transition-state theory on optB88-vdW//r²SCAN+rVV10 (no better than guessing on published processes) predicts that the initial uptake of bis(acetylacetonato)dicarbonylruthenium with no inhibitor on TiN(111) bearing a full monolayer of O on the next N sites, one third of them capped with H, vs. amorphous SiO$_{2}$ at 4.1 OH/nm² (precursor pressure of 10 Pa) (remark: r2SCAN+rVV10 missed its lab check on sticking probabilities; first steps on ideal surfaces, not a film's selectivity; one patch of a glass that a learned potential made; the limits are for a further step that takes 1 s or no time; the slab has a lower form; this approach missed its lab check on selectivity; uptake on SiO2 is rough; uptake on oxidised TiN is rough) has a lower limit of log10 of the uptake rate on oxidized TiN over that on SiO$_{2}$ at 150 °C of -6.7 and an upper estimate of the log10 relative uptake rate, surface-oxidized TiN versus SiO$_{2}$, at 150 °C of 0.9.